First-principles data

Compound	Space group	Case	Method	Remark	Result
InS	#156	(0001) face	r²SCAN+rVV10	-	specific surface energy 0.08 J m-2
BeAu2SiTe4	#82	temperature: 300, mass of: Au, mass: 107.9	Boltzmann equation in r²SCAN+rVV10, with Au's mass set to 107.9	-	κl,avg (300 K, BTE, r2SCAN, mass of one element modified) 0.56 W/(m K); r2SCAN Boltzmann-transport lattice thermal conductivity κl along the best-conducting direction at 300 K after mass substitution on one element 0.62 W/(m K); minimum over directions of the lattice thermal conductivity κl at 300 K from r2SCAN Boltzmann transport with mass substitution on one element 0.45 W/(m K); lattice thermal conductivity anisotropy κ_max/κ_min at 300 K with one element's mass changed (BTE, r2SCAN) 1.37; isotopically pure average lattice thermal conductivity at 300 K (r2SCAN, BTE, one element's mass changed) 0.57 W/(m K); average phonon linewidth-to-frequency ratio at 300 K from the r2SCAN Boltzmann transport equation with the mass of one element modified 7.84 %
Sc4Ni4Ge7	#139	-	DFT-r2SCAN	-	hyperbolic bandwidth 0.00 eV; chroma 0.0; CIE L* 74; a* 0.00; CIELAB yellow-blue coordinate b* 0.0; lowest plasma energy Ep over electric-field directions 2.14 eV
Sr4Al6O13	#217	-	r²SCAN+rVV10	-	E_form -3.29 eV atom⁻¹
Rh2SnAs	#187	-	DFT-r2SCAN	-	shear modulus μ 51 GPa; E-modulus 139 GPa
YCu4Zn4Ga4	#139	-	DFT-r2SCAN	-	mass per unit volume 7.76 g cm⁻³; cohesive energy of the solid 3.14 eV atom⁻¹; D(EF) 0.194 per eV per atom
M′-type NdTaO4	-	(010) face	DFT-r2SCAN	4f levels left out	VBM depth below vacuum 7.38 eV
Fe10Al6B	#162	-	DFT-r2SCAN	-	E_form -0.12 eV atom⁻¹
SbOF	Pbca	-	TASK	-	calculated difference between the minimum direct gap and the fundamental gap with the TASK functional 0.00 eV
NaInNb(PO4)3	#161	-	an optimally tuned hybrid (PBE-based, with a spin-orbit correction)	-	calculated energy difference ΔEg between the smallest direct and fundamental band gaps using the optimally tuned (OT) hybrid 0.00 eV
CuMnVO4	#63	-	DFT-r2SCAN	-	largest atom-resolved magnetic moment 4.09 Bohr magnetons; μ0M 0.00 T; energy change from FM to the most stable non-FM ordering -16 meV per magnetic atom
Pr5Si4	#92	-	r²SCAN, harmonic	-	maximum phonon wavenumber at the r2SCAN level 343 cm⁻¹; min. cell-doubling phonon freq. (r2SCAN, imaginary as negative) 27 cm⁻¹; upper edge divided by lower edge of the lowest-frequency gap in the r2SCAN phonon spectrum (set to 1 without a gap) 1.31; CV per unit volume at 298 K (r²SCAN, harmonic) 1.445 MJ/(m³·K)